Computed values

formula & space group & functional & distance between the nearest niobium and bromine atoms [Å] \\
\hline
NbBr5 & P-1 & r²SCAN+rVV10 & 2.42 \\